Computed values

crystal & symmetry & case & method & remark & result \\
\hline
the aqueous oxidation of the Si-As bond of Si(OH)3-AsH2 (a cluster model of arsenic-doped silicon) by peracetic acid & - & 3 further explicit waters, etchant at 1 mol/L, multistep oxidation & ωB97M-V/SMD//B3LYP-D4 & this method missed its lab check & electronic energy of the product complex relative to the separated reactants -454.3 kJ/mol \\
beta-Si3N4 & P63/m & Sb on N's site, charge +1, spin 1/2, on the N site with 3 Si at a mean 1.74 Å, about Cs symmetry, nucleus: Si with 3 N at 1.72 to 1.77 Å and 1 Sb at 2.41 Å, 2.41 Å from the atom with the most spin, mean of 2 alike & DD-PBE0 on HSE06 geometries & this charge is never the stable one & net spin on the atom (in its Voronoi cell) 0.017 electrons \\
the gas-phase reaction Si(OH)(OtBu)3 → Si(OtBu)3 + OH & - & - & ωB97M(2)//PBE0-D3(BJ) & not checked against measurements & bond dissociation enthalpy at 298 K 577.7 kJ/mol \\
reaction Al(acac)(CH3)* → Al(acac)* + CH3* on Ru(0001) & - & acac: acetylacetonate & rev-vdW-DF2 & this method missed its lab check & activation barrier from the adsorbed reactant 0.86 eV \\
Ta(CH3)Cl2(a) → TaCl2(a) + CH3(a) at the Al-terminated Al3Ta(110) surface & - & - & harmonic transition-state theory on optB88-vdW//rev-vdW-DF2 & the same calculation in rev-vdW-DF2 missed its lab check on barriers & log10 of the forward rate constant in s⁻¹ (200 °C) 7.4; log10 of the forward rate constant in s⁻¹ (300 °C) 8.5; log10 of the forward rate constant in s⁻¹ (400 °C) 9.2; log10 of the backward rate constant in s⁻¹ (300 °C, per site at unit coverages) 7.6 \\
hexagonal layered AlN with the atomic layers fixed flat & - & in-plane cell vectors of the wurtzite phase's (0001) plane scaled by -2% biaxial strain & HSE06 on r²SCAN+rVV10 geometries & not checked against measurements & energy relative to the wurtzite film 603.5 meV per formula unit \\
Mn at the coherent interface of Cu(111) with two sheets of h-BN & - & one solute atom per 0.66 nm², matched at 1:1 surface cells, rotated by 0°, BN strained by 0.7% and 0.7% & r²SCAN+rVV10 & not checked against measurements; an idealized interface, with no sites tried inside the BN & free-surface segregation energy from a substitutional site in bulk Cu (negative if bound) (solute on the Cu fracture surface) -0.14 eV \\
a-InGaZnO (In:Ga:Zn = 5:1:6) & - & H atom (of a hydroxyl; nearest O at 0.971 and 2.18 Å; its O has Zn at 2.05 Å (which has 4 O), In at 2.10 Å (6 O), In at 2.54 Å (6 O)) at interstitial H (charge +1; as a hydroxyl; nearest metals Zn at 2.2 Å, Zn at 2.5 Å, In at 2.6 Å, In at 2.7 Å and Ga at 2.9 Å) & HSE06 on r²SCAN geometries & such values missed their lab check, which had only other elements; a learned potential made the glass & quadrupole coupling C_Q of ²H 0.285 MHz; field-gradient asymmetry η 0.01 \\
monoclinic ordered Sc0.125Al0.875N & Cm & As interstitial (As_i), ordered compound, μi set to the pure elements & hybrid DFT (HSE06) & a lower state may be missing; an unsure finite-size correction; not checked against measurements & formation energy with Fermi level at valence band top (charge +5) -2.13 eV \\
clean RuAl(110) surface & - & C atom (bonded to 2 H and 2 C) of intact adsorbed (2,4-dimethylpentadienyl)(ethylcyclopentadienyl)ruthenium, surface concentration Γ = 1.00 nm⁻² & r²SCAN ΔSCF on r²SCAN+rVV10 geometries & not checked against measurements; partly dissociated, with a bond stretched by over 18% & core-level C 1s binding-energy shift (relative to C bonded to 2 H and 2 C in gaseous Ru(EtCp)(dmpd), after adding the adsorbate-free surface's work function) -0.88 eV; initial-state part of the C 1s shift (relative to C bonded to 2 H and 2 C in gaseous Ru(EtCp)(dmpd), after adding the adsorbate-free surface's work function) 1.51 eV; final-state (screening) part of the C 1s shift (relative to C bonded to 2 H and 2 C in gaseous Ru(EtCp)(dmpd), after adding the adsorbate-free surface's work function) -2.39 eV \\
wurtzite GaN & - & Fe interstitial (Fe_i), S = 5/2 center, net charge +3, symmetry ~C3v & hybrid DFT (HSE06) & - & net spin on all the Fe atoms 3.83 electrons; net spin on all the Ga atoms 0.04 electrons; net spin on all the N atoms 1.13 electrons \\
As + Kr system (two neutral atoms in free space) & - & ΔE = E_pair − ΣE_atom, lowest electronic state identified & scalar-relativistic PBE0 & not checked against measurements & interaction energy (0.7 Å apart) 600.8 eV; interaction energy (0.8 Å apart) 357.2 eV; interaction energy (0.9 Å apart) 225.8 eV; interaction energy (1 Å apart) 148.9 eV; interaction energy (1.1 Å apart) 100.4 eV; interaction energy (1.2 Å apart) 68.15 eV \\
wurtzite ZnO & P63mc & Cu on Zn's site next to N on O's site, charge 0, spin 1, about C1 symmetry, nucleus: Cu with 1 N at 1.82 Å and 3 O at 1.98 to 2.02 Å, part of the defect and with the most spin & hybrid DFT (HSE06) & not checked against measurements & quadrupole coupling eQVzz/h of ⁶³Cu -117 MHz; field-gradient asymmetry η 0.07 \\
L12 TaIr3 & Pm-3m & - & PBEsol + Boltzmann transport & the same calculation in r2SCAN missed its lab check & electron mean free path at 295 K, as ρλ over the phonon-limited resistivity 16.4 nm; current-weighted electron mean free path at 295 K 19.8 nm \\
Al3Zr(111) (L1_2, Cu3Au prototype) with one Cl* adsorbate per cell & - & slab supercell with a 116 Å² surface area per side & DFT (r2SCAN) & - & mean Al-Cl bond length between added atoms and the substrate 2.54 Å; mean Zr-Cl bond length between added atoms and the substrate 2.70 Å \\
Si(001)-(2×1) surface terminated with hydrogen except at the reaction site & - & band of the wag of SiH2 bonded to Ge and Si (one mode per cell) at the reacting site after the step Si2H6(g) → Si2H5* + H* (at the two atoms of one dimer (bare Si and bare Ge)), cell covering 2.4 square nanometres & r²SCAN+rVV10 & the product may have lower forms & harmonic wavenumber 691 cm-1; harmonic wavenumber with D in place of H 524 cm-1 \\